Simulation summary

At the r2SCAN+U level, a (110)-oriented surface of nickel(II) metaphosphate (NiP₂O₆) (#15) (top layer Ni, then half a layer of Ni and O) shows an on-site magnetic moment μ of the outermost Ni atoms of 1.65 Bohr magnetons. At the r2SCAN level, Sr3CuPtO6 (C2/c) shows a nearest-neighbour Cu–O distance of 1.98 angstrom, a nearest-neighbour Pt–O distance of 2.03 angstrom and a nearest-neighbour Sr–O distance of 2.46 angstrom. At the r2SCAN+U level, the (10-10) surface of MgZnCoF6 (P-31c) (ending in ZnF2 (out of ZnCoF4) over CoF2 (out of ZnCoF4) and Mg2F4) shows a surface formation energy of 0.88 J/m². According to r2SCAN, the η-N₂Ti₃(011̄2) surface (top layer Ti, then N, Ti and N) has a Δz of surface Ti (positive away from the slab center) of -0.19 angstrom. At the r2SCAN with HSE06 band edges level, F vacancy in LiHo3Ge2O8F2 (C2/c) (remark: further charges may be stable) shows an unpaired electron number in the q = +1 state of 0.00, an unpaired electron number in the q = 0 state of 1 and an unpaired electron number in the q = -1 state of 0.00. According to r2SCAN with HSE06 band edges, interstitial Co in 4H-SiC (P63mc) has a (3+/2+) triple donor level above the valence band of 0.01 eV, a (3+/2+) triple donor level below the conduction band of 3.13 eV, a (2+/1+) double donor level above the valence band of 0.61 eV, a (2+/1+) double donor level below the conduction band of 2.54 eV, a (1+/0) donor level above the valence band of 1.41 eV and a (1+/0) donor level below the conduction band of 1.73 eV. According to r2SCAN+rVV10, the CoI₁₂Sc₇(101̄0) surface (#148) (top layer I, then I, I (out of ScI), Sc (out of ScI), I, Sc, I, I, Sc and CoSc, from the bulk band edges) has a conduction band minimum below the vacuum level of 4.18 eV. According to r2SCAN, a neutral Mg vacancy in Mg3BN3 (P63/mmc) (site 4f at 1/3 2/3 0.12, Mg-rich) has an unrelaxed defect formation energy of 6.84 eV and a change in total magnetic moment of 2 Bohr magnetons. According to r2SCAN, a neutral gallium vacancy in Co₁₁Ga₅Mn₄ (#166) (6c position, (x, y, z) = (0, 0, 0.3), gallium-rich environment) (remark: ends as Co on Ga's site beside a vacancy of Co) has an unrelaxed defect formation energy of 3.62 eV and a change in total magnetic moment of 3.9 Bohr magnetons. At the r2SCAN level, a neutral germanium vacancy in Ge₄Lu₆O₁₇ (#13) (4g (0.12, 0.36, 0.9), germanium-rich growth) shows an unrelaxed defect formation energy of 12.42 eV and a change in total magnetic moment of 2 Bohr magnetons. At the r2SCAN with HSE06 band edges level, oxygen-site chlorine in α-silver gallate (#166) (remark: further charges may be stable) shows a (1+/0) donor level above the valence band of 1.98 eV and a (1+/0) donor level below the conduction band of 0.04 eV. At the HSE06 level, arsenic-site carbon in AsCuGa₂Te₂ (#119) shows a (0/1-) acceptor level above the valence band of 0.03 eV and a (0/1-) acceptor level below the conduction band of 0.91 eV.